Computed values

DFT-HSE06 predicts that the (001) facet of Ag₂BaCuO₈V₂ (P1̄) (outermost layer half a layer of Cu, subsurface O, O, Ag, O, V, O and Ba, from the bulk band edges) has an ionization potential (IP) of 6.63 eV.
DFT-r2SCAN gives the (101) surface of Cu2FeSnS4 (I-42m) (ending in half a plane of Sn over S, from the bulk band edges) an ionization potential (IP) of 5.38 eV.
DFT-HSE06 gives the (001) facet of Al₃GaN₄ (Pm) (outermost layer GaN, subsurface AlN, from the bulk band edges) an ionization potential (IP) of 6.74 eV.
DFT-HSE06 predicts that the (100) surface of BaGe2 (Pnma) (ending in Ba over Ge, from the bulk band edges) has an ionization potential (IP) of 3.43 eV.
DFT-r2SCAN predicts that the (102̄) facet of BNOSr (P2₁/c) (outermost layer O, subsurface B, from the bulk band edges) has an ionization potential (IP) of 4.79 eV.
r2SCAN+U gives the (100) facet of double perovskite CoNbO₆Sr₂ (Fm3̄m) (outermost layer CoNbO₄, subsurface Sr₂O₂, from the bulk band edges) an ionization potential (IP) of 6.39 eV.
DFT-r2SCAN predicts that the (101̄) facet of GeO₆S₂ (P2₁/c) (outermost layer O, subsurface O and O, from the bulk band edges) has an ionization potential (IP) of 8.46 eV.
DFT-r2SCAN predicts that the (21̄0) facet of CuLi₂O₈W₂ (P1̄) (outermost layer O (out of CuO₄), subsurface Li (out of LiO₂), 2 O (out of LiO₂), W, CuO₃ (out of CuO₄) and W, from the bulk band edges) has an ionization potential (IP) of 7.23 eV.
DFT-HSE06 predicts that the (100) facet of olivine-type Mg₂S₄Si (outermost layer Mg, subsurface 2 S, from the bulk band edges) has an ionization potential (IP) of 7.57 eV.
DFT-HSE06 gives the (110) facet of AgCuF₆In (C2/c) (outermost layer CuF₂ (out of CuInF₃), subsurface F, InF (out of CuInF₃) and Ag₂F₄, from the bulk band edges) an ionization potential (IP) of 6.23 eV.
DFT-r2SCAN predicts that the (201̄) facet of Ba₃Bi₂O₁₆P₄ (C2/c) (outermost layer BiO, subsurface 3 O, from the bulk band edges) has an ionization potential (IP) of 6.76 eV.
r2SCAN+rVV10 predicts that the (101) facet of BaCdFSb (P4/nmm) (outermost layer Ba, subsurface CdF, from the bulk band edges) has an ionization potential (IP) of 2.74 eV.
DFT-r2SCAN predicts that the (001) facet of tetragonal cadmium diphosphide (outermost layer Cd, subsurface P, from the bulk band edges) has an ionization potential (IP) of 4.79 eV.
r2SCAN+U predicts that the (112) surface of MnCrO4 (Cmcm) (ending in O over O, O and CrO, from the bulk band edges) has an ionization potential (IP) of 6.45 eV.
r2SCAN+rVV10 gives the (010) facet of BaSe₄SrTi (P2₁/m) (outermost layer Se, subsurface BaSrTiSe₂, from the bulk band edges) an ionization potential (IP) of 5.98 eV.
r2SCAN+rVV10 predicts that the (11̄0) facet of CuP₁₅ (P1̄) (outermost layer P, subsurface P, P, 2 P, P and P, from the bulk band edges) has an ionization potential (IP) of 5.56 eV.
DFT-r2SCAN gives the (110) surface of FeRh2S4 (Fd-3m) (ending in FeRhS2 over S, from the bulk band edges) an ionization potential (IP) of 5.46 eV.
DFT-HSE06 predicts that the (110) surface of MgCdSn2P4 (I-4) (ending in MgSnP2 over CdSnP2, from the bulk band edges) has an ionization potential (IP) of 5.66 eV.
r2SCAN+rVV10 gives the (110) surface of Ba2SnS4 (P21/c) (ending in Ba over S, from the bulk band edges) an ionization potential (IP) of 4.52 eV.
DFT-HSE06 gives the (100) surface of NaMnZr2F11 (C2/m) (ending in half a plane of F over F, from the bulk band edges) an ionization potential (IP) of 8.60 eV.
DFT-HSE06 gives the (010) facet of Na₂O₈P₂V (P2₁/c) (outermost layer O, subsurface Na, from the bulk band edges) an ionization potential (IP) of 6.69 eV.
DFT-HSE06 predicts that the (100) facet of GeO₆TiV (P4₂nm) (outermost layer 3 O, subsurface TiGeV, from the bulk band edges) has an ionization potential (IP) of 8.36 eV.
r2SCAN+U gives the (010) facet of GaLa₂MnO₆ (P2₁/c) (outermost layer 2 O, subsurface La, from the bulk band edges) an ionization potential (IP) of 4.81 eV.
DFT-HSE06 predicts that the (111) facet of Ru₂SiTi (Fm3̄m) (outermost layer Ru, subsurface Si, from the bulk band edges) has an ionization potential (IP) of 3.87 eV.
DFT-r2SCAN gives the (110) facet of M-neodymium niobate (outermost layer NdO, subsurface O, from the bulk band edges) (remark: 4f levels left out) an ionization potential (IP) of 5.34 eV.
DFT-HSE06 gives the (001) surface of RbV3O8 (P21/m) (ending in Rb over 2 O, from the bulk band edges) an ionization potential (IP) of 6.80 eV.
r2SCAN+rVV10 predicts that the (001) facet of C₇H₃AgN₂O₆ (P2₁/c) (outermost layer O, subsurface Ag, from the bulk band edges) has an ionization potential (IP) of 6.21 eV.
DFT-HSE06 gives the (001) facet of copper(II) iodate (Cu(IO₃)₂) (P2₁) (outermost layer I, subsurface O and O, from the bulk band edges) an ionization potential (IP) of 7.10 eV.
r2SCAN+rVV10 predicts that the (0001) surface of hexagonal Ge2Sb2Te5 (P-3m1) (ending in Te over Sb, from the bulk band edges) has an ionization potential (IP) of 4.48 eV.
DFT-HSE06 gives the (001) surface of CuCr2O4 (I41/amd) (ending in Cr2O4 over Cu, from the bulk band edges) an ionization potential (IP) of 6.00 eV.
r2SCAN+rVV10 predicts that the (011) facet of BaS₃Sn (Pnma) (outermost layer Ba, subsurface S, from the bulk band edges) has an ionization potential (IP) of 5.26 eV.
DFT-HSE06 gives the (010) facet of ruarsite (AsRuS) (outermost layer AsS, subsurface 2 Ru, from the bulk band edges) an ionization potential (IP) of 5.75 eV.